First-principles data

formula  symmetry  case  functional  remark  result
Ba$_2$BiNbO$_6$  No. 148  -  MACE-MPA-0 (machine-learned potential)  -  volume per atom 16.4 Å^3/atom
NaPSr  No. 166  -  SOGGA  -  theoretical E$_{gap}$ 0.88 eV
fluorite-type lanthanum dihydride  -  -  DFT-LDA  -  DOS near E$_F$ (about ±0.2 eV) 0.314 states/eV per atom; mean Fermi speed 5.117 10⁵ m/s
CdO$_5$SiSn  No. 15  -  MACE-MPA-0 (machine-learned potential)  without LO-TO splitting  maximum zone-center phonon frequency (no LO-TO splitting) 901 cm⁻¹
F$_6$PbPd  No. 148  -  DFT (PBEsol)  -  average electron effective mass 1.14 m_e
C$_4$HfSiTi$_2$  No. 156  biaxially strained by +1.6% in the (0001) plane, cell otherwise fixed  TM  -  theoretical smallest direct gap 1.004 eV
Ag$_2$NaO$_9$Ta$_3$  No. 164  -  r2SCAN meta-GGA  -  hole effective mass (harmonic mean over directions) 1.753 m_e
NbO$_6$SbSr  No. 8  -  MACE-MPA-0+D3(BJ) (machine-learned potential)  -  B$_0$ 87 GPa
ZrCuGa  F-43m  -  rMS-RPBEl  -  volume per atom 17.7 Å^3/atom
Hg2Ge2Sb3As  C2  -  PET-OMat-S (machine-learned potential)  -  ΔH$_f$ 0.09 eV per atom
AuGaS$_2$  No. 122  -  DFT (PBEsol)  -  frequency of the lowest Γ-point optical mode (negative values denote imaginary frequencies) -35.06 cm⁻¹
BiO$_6$Sr$_2$Ta  No. 225  -  r2SCAN meta-GGA  -  theoretical E$_{gap}$ 2.63 eV
As$_2$Ga$_3$P  No. 119  (001)-plane biaxial strain: +2.4%  GFN1-xTB (tight binding)  -  volume per atom 24.0 Å^3/atom
AgAuC$_6$CuNa$_3$  No. 8  -  B3LYP  -  volume per atom 19.1 Å^3/atom
AgInIrZr  No. 216  constrained to the ZrIrCuIn lattice  HSE06 hybrid DFT  -  frequency of the lowest Γ-point optical mode (negative values denote imaginary frequencies) 93.68 cm⁻¹
NiSi (nickel monosilicide)  No. 59  shear strain of +3% between the [010] and [100] directions  r2SCAN meta-GGA  -  mean nearest-neighbour distance 2.329 Å; minimum first-shell distance around Si 2.329 Å; maximum first-shell Si–neighbour separation r$_{max}$ 2.673 Å
ordered CdSe$_{0.2}$Te$_{0.8}$  No. 160  (0001)-plane biaxial strain: -1%  Stillinger-Weber (force field)  -  strain energy 1.804 meV atom⁻¹; average in-plane stress (σ$_{xx}$ + σ$_{yy}$)/2 (tensile > 0) -0.892 GPa
In$_2$Te  No. 166  pressurized to 2 GPa  vdW-DF-cx  -  DOS near E$_F$ (about ±0.2 eV) 0.360 states/eV per atom
Ba3BrCl5  Amm2  -  DFT (PBEsol)  -  ε(0) 12.3
GeMnRhTi  No. 216  (001)-plane biaxial strain: -0.8%  MACE-MPA-0 (machine-learned potential)  without LO-TO splitting  maximum zone-center phonon frequency (no LO-TO splitting) 248 cm⁻¹
In2Ga2S3Se  Cm  -  MS-B86bl  -  theoretical smallest direct gap 1.339 eV
GeNiPt  No. 216  constrained to the PdPtGe lattice  SCAN  -  net spin moment 0.14 μB per atom
In$_2$LaMg$_2$YZn$_4$  No. 21  -  rMS-RPBEl  -  ΔH$_f$ -0.37 eV per atom
Al4PAsSb2  Amm2  -  PET-OMAD-S (machine-learned potential)  -  ΔH$_f$ -0.26 eV per atom